DFT results

According to rev-vdW-DF2, Ni(iPr-dad) adsorbed on Al-terminated NiAl(100) (iPr-dad: 1,4-diisopropyl-1,4-diazabutadiene) has a smallest bond length between Ni of the adsorbate and Al of the surface of 2.32 angstrom, a shortest Ni_ads–Ni_surf distance of 2.76 angstrom, a smallest bond length between N of the adsorbate and Al of the surface of 1.95 angstrom, a smallest bond length between C of the adsorbate and Al of the surface of 2.23 angstrom, a longest C–C bond in the adsorbed species of 1.53 angstrom and a maximum C–N bond distance in the adsorbate of 1.50 angstrom. According to rev-vdW-DF2, Ni(CH3CH(CH3)NC(CH3)NC(CH3)CH3)(iPr-amd) adsorbed on Al-terminated Ni2Al3(10-11) (iPr-amd: N,N'-diisopropylacetamidinate) (remark: some starts fell apart, so it may be short-lived) has a smallest bond length between Ni of the adsorbate and Al of the surface of 2.38 angstrom, a smallest bond length between C of the adsorbate and Al of the surface of 2.10 angstrom, a smallest bond length between N of the adsorbate and Al of the surface of 1.95 angstrom, a longest C–C bond in the adsorbed species of 1.54 angstrom, a maximum C–N bond distance in the adsorbate of 1.55 angstrom and a maximum Ni–N bond distance in the adsorbate of 2.05 angstrom.